Computed values

MoO2Br2/SiH4/H2 thermal ALD of MoSi2 (dosed in that order) on Si-terminated t-MoSi2(112) (t = tetragonal), doses: 10 Pa for 2 s then 100 Pa for 10 s then 100 Pa for 10 s, with 5 s purges by a mean-field microkinetic model on rev-vdW-DF2 (worse than guessing on published processes) (remark: this model missed its lab check; some by-products' volatility is assumed; saturation is unsure, as dense layers rebuild the surface; no growth of MoSi2, with solid SiO2 favoured; that may be false, as this functional puts deposition too far uphill) -> net Mo growth per cycle (200 °C) 0.0064 atoms/nm², net Si growth per cycle (200 °C) 0.013 atoms/nm², net Mo growth per cycle (300 °C) 0.00 atoms/nm², net Si growth per cycle (300 °C) 0.00 atoms/nm²
reaction CuI* + Al* → AlI* + Cu* on Al-terminated θ-CuAl2(001) precovered with 15.7 Al per nm², 1.46 nm² cell by rev-vdW-DF2 (remark: this method missed its lab check on clean surfaces' barriers; the surface itself rearranges; it may split as it lands; the barrier may be too low, as DFT didn't follow the whole path; DFT didn't follow the whole path) -> activation barrier from the separately adsorbed reactants 0.37 eV
amorphous InGaZnO4 with 6.9 OH/nm², band of the twist of SiH2 bonded to two O (mixed with the bend of OH bonded to two Zn; one mode per cell) at the reacting site after the step O-H* + O-SiH2(NEt2)* → (O)2SiH2* + HNEt2 (earlier: SiH2(NEt2)2 binds at O-H and loses NEt2 as HNEt2), 1.2 nm² cell by r2SCAN+rVV10 (remark: one small patch, and a learned potential made the glass; the product may have lower forms) -> share of the named motion in the band 53 %
monoclinic HfO2 (P21/c), In on Hf's site next to interstitial Cu, charge +1, spin 1/2, about C1 symmetry, nucleus: O with 1 Cu at 1.91 Å, 2 Hf at 2.09 to 2.18 Å and 1 In at 2.24 Å, 1.91 Å from the atom with the most spin by r2SCAN on HSE06 geometries (remark: in a test radical the isotropic part was over 25% off the all-electron value) -> isotropic ¹⁷O hyperfine coupling a -44.9 MHz, axial ¹⁷O hyperfine coupling b (A∥ = a + 2b) -17.2 MHz